First-principles data

Q: What does r2SCAN meta-GGA give for a (11-20)-oriented surface of InAl3P2As2 (R3m) (film thickness 4.0 Å)?
A: The computed direct band gap is 2.491 eV.

Q: What does TASK give for beta-RbCO2?
A: The computed direct band gap is 3.916 eV.